orthorhombic HfGeO$_4$ (#65), (001) biaxial strain, ε$_∥$ = +3%, ε$_⊥$ = 0 / DD-r²SCANH / calculated minimum vertical band gap 3.864 eV
cubic AlPtHfLi (#216) / PET-OMAD-S (machine-learned potential) / bulk modulus K 142 GPa